Calculated properties

With DFT-r2SCAN, we obtain for monoclinic ScV3O9(10-1) (space group P2_1/m) a surface energy of 0.5 J/m2.